orthorhombic LaYIr2Ga4 (Amm2)
functional: DFT (r2SCAN)
5d orbital population per Ir atom (occupied states): 8.0
mean energy of the filled iridium 5d states measured from the Fermi level: -2.76 eV
4s orbital population per Ga atom (occupied states): 1.1
mean energy of the filled gallium 4s states measured from the Fermi level: -6.73 eV
4p orbital population per Ga atom (occupied states): 2.1
mean energy of the filled gallium 4p states measured from the Fermi level: -3.18 eV

monoclinic PdSbSe4 (C2/m)
functional: r2SCAN+rVV10
4d orbital population per Pd atom (occupied states): 8.7
mean energy of the filled palladium 4d states measured from the Fermi level: -4.30 eV
5s orbital population per Sb atom (occupied states): 1.7
mean energy of the filled antimony 5s states measured from the Fermi level: -9.77 eV
5p orbital population per Sb atom (occupied states): 2.6
4p orbital population per Se atom (occupied states): 4.3

Sc2PdGe3 (Cm)
functional: DFT (r2SCAN)
3d orbital population per Sc atom (occupied states): 1.9
mean energy of the filled scandium 3d states measured from the Fermi level: -1.88 eV
4d orbital population per Pd atom (occupied states): 9.3
mean energy of the filled palladium 4d states measured from the Fermi level: -3.85 eV
4s orbital population per Ge atom (occupied states): 1.4
mean energy of the filled germanium 4s states measured from the Fermi level: -8.90 eV

tetragonal La2Rh4Ge3Sb (P-4m2)
functional: DFT (r2SCAN)
5p orbital population per Sb atom (occupied states): 3.1
mean energy of the filled antimony 5p states measured from the Fermi level: -4.01 eV

tetragonal Ca2Rh5Ga2Si (P4/mbm)
functional: DFT (r2SCAN)
3p orbital population per Si atom (occupied states): 2.7
mean energy of the filled silicon 3p states measured from the Fermi level: -3.99 eV

rhombohedral Rb2HgZrCl6 (R-3)
functional: r2SCAN+rVV10
4p orbital population per Rb atom (occupied states): 6.0
occupied Rb 4p band center relative to the valence band maximum: -10.13 eV
5d orbital population per Hg atom (occupied states): 10
occupied Hg 5d band center relative to the valence band maximum: -4.32 eV
4d orbital population per Zr atom (occupied states): 2.4
3p orbital population per Cl atom (occupied states): 5.5

LaPtCu (P-6m2)
functional: DFT (r2SCAN)
5d orbital population per La atom (occupied states): 2.1
mean energy of the filled lanthanum 5d states measured from the Fermi level: -2.95 eV
4f orbital population per La atom (occupied states): 0.2
mean energy of the filled lanthanum 4f states measured from the Fermi level: -2.46 eV
5d orbital population per Pt atom (occupied states): 9.1
mean energy of the filled platinum 5d states measured from the Fermi level: -3.36 eV

monoclinic Cu3Sb(PO4)4 (Pm)
functional: DFT (r2SCAN)
3d orbital population per Cu atom (occupied states): 9.1
occupied Cu 3d band center relative to the valence band maximum: -2.69 eV
5s orbital population per Sb atom (occupied states): 0.7
occupied Sb 5s band center relative to the valence band maximum: -11.38 eV
5p orbital population per Sb atom (occupied states): 1.1
occupied Sb 5p band center relative to the valence band maximum: -7.93 eV

tetragonal Ba2AgPuO6 (I4/m)
functional: r2SCAN+U
5f orbital population per Pu atom (occupied states): 4.8
occupied Pu 5f band center relative to the valence band maximum: -2.54 eV
2p orbital population per O atom (occupied states): 4.8
occupied O 2p band center relative to the valence band maximum: -2.85 eV

VNi5Al4 (P4/mmm)
functional: DFT (r2SCAN)
3d orbital population per V atom (occupied states): 3.9
mean energy of the filled vanadium 3d states measured from the Fermi level: -2.12 eV
3d orbital population per Ni atom (occupied states): 8.9
mean energy of the filled nickel 3d states measured from the Fermi level: -2.50 eV
3p orbital population per Al atom (occupied states): 2.4
mean energy of the filled aluminum 3p states measured from the Fermi level: -4.56 eV

trigonal Sr3Cu2RhO9 (P-3m1)
functional: DFT (r2SCAN)
3d orbital population per Cu atom (occupied states): 8.9
occupied Cu 3d band center relative to the valence band maximum: -3.39 eV
4d orbital population per Rh atom (occupied states): 6.5
occupied Rh 4d band center relative to the valence band maximum: -4.98 eV
2p orbital population per O atom (occupied states): 5.0
occupied O 2p band center relative to the valence band maximum: -2.35 eV

La3Ni2Sn4 (C2/m)
functional: DFT (r2SCAN)
5s orbital population per Sn atom (occupied states): 1.4
mean energy of the filled tin 5s states measured from the Fermi level: -7.37 eV
5p orbital population per Sn atom (occupied states): 2.9
mean energy of the filled tin 5p states measured from the Fermi level: -2.15 eV

ScTi2AuN (P4/mmm)
functional: DFT (r2SCAN)
2p orbital population per N atom (occupied states): 4.2
mean energy of the filled nitrogen 2p states measured from the Fermi level: -5.06 eV

rhombohedral La6NiRuIn2 (R-3)
functional: DFT (r2SCAN)
5d orbital population per La atom (occupied states): 2.1
mean energy of the filled lanthanum 5d states measured from the Fermi level: -1.77 eV
4f orbital population per La atom (occupied states): 0.2
mean energy of the filled lanthanum 4f states measured from the Fermi level: -1.63 eV
3d orbital population per Ni atom (occupied states): 8.8
mean energy of the filled nickel 3d states measured from the Fermi level: -2.77 eV

tetragonal CrPt6Sn (P4/mmm)
functional: DFT (r2SCAN)
5p orbital population per Sn atom (occupied states): 2.5
mean energy of the filled tin 5p states measured from the Fermi level: -5.27 eV

tetragonal PaTc2Al (P4/mmm)
functional: DFT (r2SCAN)
6d orbital population per Pa atom (occupied states): 3.3
mean energy of the filled protactinium 6d states measured from the Fermi level: -3.05 eV
5f orbital population per Pa atom (occupied states): 1.8
mean energy of the filled protactinium 5f states measured from the Fermi level: -1.52 eV
4d orbital population per Tc atom (occupied states): 6.1
mean energy of the filled technetium 4d states measured from the Fermi level: -2.03 eV